Task: estimate the rSCAN result for BC8 elemental silicon (remark: doubtful: it includes the strain energy of another functional's geometry).
Answer: relative energy (diamond lattice taken as zero) 186.2 meV/atom

Task: estimate the revPBE+D3(BJ) result for R8 elemental tin [R-3] (remark: doubtful: it includes the strain energy of another functional's geometry).
Answer: relative energy (diamond lattice taken as zero) 6.07 meV/atom